[HSE06] KCuSe (space group No. 194), substitutional As on the Se site, 1-in-8 replacement (remark: doubtful: a missing or small moment may come from starting with too little spin, or none): total magnetization of the cell = 0.000 Bohr magnetons, largest local magnetic moment (spin contribution) = 0.000 Bohr magnetons
[vdW-DF2] Ir4Ni5 (space group No. 139), (110) surface plane, slab thickness = 5.5 Å (remark: doubtful: it includes the strain energy of another functional's geometry): E_surf = 2.1 J/m2
[r2SCAN+rVV10] La2CoAlO6 (space group No. 148): computed band gap E_g = 1.8 eV
[BLYP] Sc5Ni2Sn (space group No. 69), substitutional Co on the Ni site, 1-in-8 replacement (remark: doubtful: it includes the strain energy of another functional's geometry): substitution energy E_sub = 0.3 eV
[r2SCAN] SrPt3 (space group No. 12): DOS near E_F (about ±0.4 eV) = 0.545 states/eV per atom
[r2SCAN+rVV10] TaNb2MoC2 (space group No. 156), substitutional Sn on the Ta site, 1-in-4 replacement: substitution energy E_sub = 3.1 eV
[MS-PBEl] rock-salt hafnium nitride, substitutional Li on the Hf site, with 25% lithium: DOS near E_F (about ±0.4 eV) = 0.116 states/eV per atom
[PBEsol] Sc2ZrIn (space group No. 139): bulk modulus K = 78 GPa
[r2SCAN+SOC] TiPt6Ga (space group No. 123): DOS near E_F (about ±0.4 eV) = 0.466 states/eV per atom
[HSE06] InGa3PSb3 (space group No. 1), substitutional As on the Sb site (next to 3 Ga and 1 In), 1-in-12 replacement: computed occupied-unoccupied gap = 0.110 eV
[r2SCAN] La3CrAlS7 (space group No. 173), substitutional Cl on the S site (site 1 of 3), 1-in-14 replacement: total magnetization of the cell = 9 Bohr magnetons, largest local magnetic moment (spin contribution) = 3.820 Bohr magnetons
[LDA] Al2BP3, film, in (100) orientation,, ~7 Å thick, indexed on the ordered crystal's axes, outermost P replaced by As: valence band maximum below the vacuum level = 5.4 eV
[r2SCAN] Nb2RuSi2 (space group No. 127), (100) surface plane, slab thickness = 6.1 Å: E_surf = 2.6 J/m2
[r2SCAN] zinc-blende magnesium sulfide, neutral S self-interstitial, supercell of 54 atoms: max. displacement of host atoms = 1.069 Å
[r2SCAN] Fe2CoCuN (space group P4/mmm): DOS near E_F (about ±0.4 eV) = 0.743 states/eV per atom, spin polarization ratio near the Fermi energy = -66.70 %, largest local magnetic moment (spin contribution) = 2.586 Bohr magnetons
[PBEsol] alpha-lanthanum metaborate, substitutional In on the B site (3-fold site), 1-in-12 replacement (remark: doubtful: the cell isn't fully relaxed): substitution energy E_sub = 4.3 eV
[HSE06] Sc2BiSbO8 (space group No. 65): effective mass of electrons = 0.33 m₀
[r2SCAN] ZrRhAs (space group P-62m): DOS near E_F (about ±0.2 eV) = 0.410 states/eV per atom, Hill shear modulus = 61.99 GPa, E_VRH = 167.0 GPa, C11 = 240.9 GPa, C12 = 154.9 GPa, C13 = 144.5 GPa
[r2SCAN+SOC] La2Nb2O5S2 (space group No. 139): DOS near E_F (about ±0.4 eV) = 0.370 states/eV per atom
[BEEF-vdW] Rh2ZnGe (space group P4/mmm): DOS near E_F (about ±0.2 eV) = 0.381 states/eV per atom, average Fermi velocity = 4.510 10⁵ m/s
[PBEsol] TiVW (space group No. 129), (100) surface plane, slab thickness = 9.3 Å: DOS near E_F (about ±0.2 eV) = 1.157 states/eV per atom
[rMS-RPBEl] gadolinium vanadate (space group No. 141), substitutional Si on the O site, with 12.5% silicon: total magnetization of the cell = 16 Bohr magnetons, largest local magnetic moment (spin contribution) = 6.814 Bohr magnetons
[PBEsol] LuCuAs2 (space group No. 129), substitutional Mn on the Cu site, 1-in-8 replacement (remark: doubtful): substitution energy E_sub = 0.2 eV
[r2SCAN] AgAl (space group No. 166), substitutional Sn on the Al site (next to 3 Ag and 9 Al), 1-in-16 replacement (remark: doubtful): DOS near E_F (about ±0.4 eV) = 0.262 states/eV per atom